Compound & Space group & System & Functional & Remark & Surface energy γ [J m⁻²] & expt. \\
\hline
ordered PbS$_{0.5}$Se$_{0.5}$(11-20) surface & R-3m, No. 166 & 10.8 Å film & DFT (LDA) & doubtful: it includes the strain energy of another functional's geometry & 0.70 & - \\
AlBN$_{2}$(11-20) surface & P3m1, No. 156 & 10.0 Å film & PET-OMAD-S+D3(BJ) (machine-learned potential) & - & 1.38 & - \\
AlSb(110) surface & F-43m, No. 216 & 17.6 Å film & DFT-PBE & - & 0.55 & - \\
alpha-cristobalite SiO2 & P43212 & (100) surface, 5.0 Å film & DFT-PBE & doubtful: it includes the strain energy of another functional's geometry & 0.65 & SiO2 (amorphous): mean surface energy = 0.27 J/m² (surface enthalpy) \\
Si$_{3}$CGe$_{2}$(11-20) surface & P3m1, No. 156 & 9.1 Å film & DFT-PBE & doubtful: it includes the strain energy of another functional's geometry & 0.42 & - \\
C40 CrSi$_{2}$(0001) surface & - & 10.6 Å film & DFT (r2SCAN) & doubtful: it includes the strain energy of another functional's geometry & 2.02 & - \\
CuAg(11-20) surface & R-3m, No. 166 & 8.3 Å film & EAM (force field) & - & 1.27 & - \\
MgZnO2 & Pmmn & (100) surface, 4.6 Å film & DFT-PBE & - & 1.88 & - \\
MoHfN$_{2}$(11-20) surface & P-6m2, No. 187 & 8.8 Å film & DFT-PBE & doubtful: it includes the strain energy of another functional's geometry & 2.14 & - \\
B33 NiZr(001) surface & Cmcm, No. 63 & 8.0 Å film & SevenNet-0 (machine-learned potential) & - & 1.72 & - \\
SnPb$_{4}$Se$_{5}$(11-20) surface & R-3m, No. 166 & 8.7 Å film & PET-OMAD-S (machine-learned potential) & - & 0.32 & - \\
MoNaSO(11-20) surface & R3m, No. 160 & 7.6 Å film & AM05 & doubtful: it includes the strain energy of another functional's geometry & 0.16 & - \\